PBEsol on rescaled r2SCAN geometries run on WSi2 [I4/mmm], H trapped at a vacancy of Si, H next to 1 W and 4 Si (remark: not checked against measurements) finished: vacancy trapping energy of interstitial hydrogen neglecting zero-point energy (positive when trapping is favorable) = 1.65 eV, vacancy trap binding energy for the hydrogen interstitial (attraction positive, r2SCAN ZPVE included) = 1.71 eV